Computed values

compound, space group, system, functional, remark, result
KMgAs, Pmmn, "Ag substituting for Mg, under -3% of biaxial strain in the (100) plane (on the ordered crystal's own axes), 1 in 8", mBJ, "doubtful: the moment doesn't fit the electron count, so bands are partly filled on this k-mesh", net spin magnetization integrated over the cell 0.787 μ_B; largest on-site spin moment 0.101 μ_B
ordered Sc0.125Al0.875N, Cm, "Hg atom occupying an Al lattice site (Hg_Al) (site 3 of 5), doped with 7.14% mercury", r²SCAN+rVV10, -, net spin magnetization integrated over the cell 1 μ_B; largest on-site spin moment 0.209 μ_B
Ba3P4, Cc, "neutral Ba vacancy (V_Ba) (site 2 of 2), 28-atom supercell", DFT (PBE), "doubtful: the moment doesn't fit the electron count, so bands are partly filled on this k-mesh", net spin magnetization integrated over the cell 1.466 μ_B; largest on-site spin moment 0.076 μ_B
half-Heusler LiMgBi, F-43m, "neutral Bi vacancy, 24-atom cell", AM05, doubtful, net spin magnetization integrated over the cell 0.103 μ_B; largest on-site spin moment 0.003 μ_B
LiLaOS, P4/nmm, "Hf atom occupying a La lattice site (Hf_La), doped with 25% hafnium", DFT (PBE), doubtful, net spin magnetization integrated over the cell 0.249 μ_B; largest on-site spin moment 0.109 μ_B
Zn2MgO3, P3m1, "Fe atom occupying a Zn lattice site (Fe_Zn) (site 4 of 4), doped with 25% iron", DFT (PBEsol), "doubtful: the moment doesn't fit the electron count, so bands are partly filled on this k-mesh", net spin magnetization integrated over the cell 4.111 μ_B; largest on-site spin moment 3.594 μ_B
ordered In0.25Ga0.75As, R3m, "neutral antisite As on the In sublattice (As_In), 32-atom supercell", DFT (PBEsol), doubtful, net spin magnetization integrated over the cell 0.187 μ_B; largest on-site spin moment 0.028 μ_B
AlAs, -, "neutral Al vacancy (V_Al), 32-atom supercell", DFT (PBE), "doubtful: the moment doesn't fit the electron count, so bands are partly filled on this k-mesh", net spin magnetization integrated over the cell 1.689 μ_B; largest on-site spin moment 0.119 μ_B
Si, -, "neutral Si vacancy (V_Si), 54-atom supercell", HSE03, doubtful, net spin magnetization integrated over the cell 2 μ_B
ScGaAlN3, P3m1, "neutral Al vacancy (site 2 of 2), 36-atom cell", DFT (PBE), "doubtful: the moment doesn't fit the electron count, so bands are partly filled on this k-mesh", net spin magnetization integrated over the cell 2.749 μ_B; largest on-site spin moment 0.340 μ_B
NiAs-type MgS, -, "Ag atom occupying a Mg lattice site (Ag_Mg), site fraction 1/18", DFT (PBEsol), doubtful, net spin magnetization integrated over the cell 0.972 μ_B; largest on-site spin moment 0.214 μ_B
PbSiC2, P3m1, "Ga atom occupying a Si lattice site (Ga_Si) (site 2 of 3), site fraction 1/9", DFT (PBEsol), doubtful, net spin magnetization integrated over the cell 0.249 μ_B; largest on-site spin moment 0.028 μ_B
orthorhombic tridymite (SiO2), C2221, "neutral Si vacancy, 36-atom cell", vdW-DF-C09, -, net spin magnetization integrated over the cell 2 μ_B; largest on-site spin moment 0.792 μ_B
ordered InGa0.5Al0.5O3, P-6m2, "Cd atom occupying an In lattice site (Cd_In), site fraction 1/6", DFT (PBEsol), -, net spin magnetization integrated over the cell 1 μ_B; largest on-site spin moment 0.089 μ_B
GeCrTe3, -, "neutral antisite Te on the Cr sublattice (Te_Cr) in a sheet, 30-atom supercell", DFT (PBE), -, net spin magnetization integrated over the cell 14 μ_B; largest on-site spin moment 2.841 μ_B
CaPbMo2O8, I-4, "neutral Mo vacancy (site 2 of 2), 24-atom cell", DFT (PBEsol), -, net spin magnetization integrated over the cell 2 μ_B; largest on-site spin moment 0.654 μ_B
ordered Cd0.5Zn0.5S0.5Se0.5, P3m1, "Ga atom occupying a Zn lattice site (Ga_Zn), site fraction 1/9", DFT (r2SCAN), "doubtful: the moment doesn't fit the electron count, so bands are partly filled on this k-mesh", net spin magnetization integrated over the cell 0.750 μ_B; largest on-site spin moment 0.175 μ_B
ordered In0.375Al0.625N, Pm, "neutral N vacancy (V_N) (site 6 of 8), 32-atom supercell", r²SCAN+D4, "doubtful: the moment doesn't fit the electron count, so bands are partly filled on this k-mesh", net spin magnetization integrated over the cell 0.501 μ_B; largest on-site spin moment 0.029 μ_B
In2GaN3, P3m1, "Zn substituting for In (site 1 of 2), 1 in 8", hybrid DFT (HSE06), doubtful, net spin magnetization integrated over the cell 0.000 μ_B; largest on-site spin moment 0.000 μ_B
ZnScInO4, R3m, "neutral interstitial F atom (F_i), 28-atom supercell", AM05, doubtful, net spin magnetization integrated over the cell 0.465 μ_B; largest on-site spin moment 0.045 μ_B
ordered Hg0.5Zn0.5S0.5Se0.5, P3m1, "Sb atom occupying a Se lattice site (Sb_Se), site fraction 1/9", DFT (PBEsol), doubtful, net spin magnetization integrated over the cell 0.499 μ_B; largest on-site spin moment 0.087 μ_B
Al5InN6, R3, "neutral N vacancy (V_N) (site 4 of 4), 24-atom supercell", DFT (r2SCAN), -, net spin magnetization integrated over the cell 0.968 μ_B; largest on-site spin moment 0.056 μ_B
Cr2ZnO4, I4_1/amd, "neutral O vacancy (V_O), 28-atom supercell", DFT (r2SCAN), -, net spin magnetization integrated over the cell 0.001 μ_B; largest on-site spin moment 2.938 μ_B
VWS2Se2, P-6m2, "neutral W vacancy (Vac_W), 24-atom supercell", DFT (LDA), -, net spin magnetization integrated over the cell 0.010 μ_B; largest on-site spin moment 0.003 μ_B; spin polarization near the Fermi level -1.79 %
Ta2O5, Cmmm, "neutral Ta vacancy (V_Ta), 28-atom supercell", DFT (LDA), "doubtful: the moment doesn't fit the electron count, so bands are partly filled on this k-mesh", net spin magnetization integrated over the cell 1.892 μ_B; largest on-site spin moment 0.967 μ_B
TaKO3, Pm-3m, "Pb atom occupying a K lattice site (Pb_K), doped with 12.5% lead", DFT (PBEsol), doubtful, net spin magnetization integrated over the cell 0.087 μ_B; largest on-site spin moment 0.005 μ_B
marcasite-type RuSb2, -, "neutral antisite Ru on the Sb sublattice (Ru_Sb), 24-atom simulation cell, +0.8% equibiaxial strain parallel to (001)", DFT (PBE), -, net spin magnetization integrated over the cell 1.011 μ_B; largest on-site spin moment 0.565 μ_B
ordered Ge0.25Si0.75, P2/m, "neutral Si vacancy (V_Si) (next to 2 Ge and 2 Si), 32-atom supercell", TPSS, "doubtful: the moment doesn't fit the electron count, so bands are partly filled on this k-mesh", net spin magnetization integrated over the cell 0.520 μ_B; largest on-site spin moment 0.110 μ_B
sillimanite (Al2SiO5), -, "Sn atom occupying an Al lattice site (Sn_Al) (4-fold site), site fraction 1/8", DFT (r2SCAN), -, net spin magnetization integrated over the cell 1 μ_B; largest on-site spin moment 0.366 μ_B
AlKGeO4, P31c, "vanadium atom occupying a Ge lattice site, site fraction 1/6", DFT (PBEsol), -, net spin magnetization integrated over the cell 1 μ_B; largest on-site spin moment 0.898 μ_B
ordered SnS1.5Se0.5, P3m1, "N atom occupying a S lattice site (N_S) (site 1 of 3), site fraction 1/12", optB88-vdW, -, net spin magnetization integrated over the cell 0.976 μ_B; largest on-site spin moment 0.647 μ_B
PbFCl, Pmmn, "neutral F interstitial (F_i), 24-atom simulation cell, -2% equibiaxial strain parallel to (100)", r²SCAN+rVV10, -, net spin magnetization integrated over the cell 1 μ_B; largest on-site spin moment 0.352 μ_B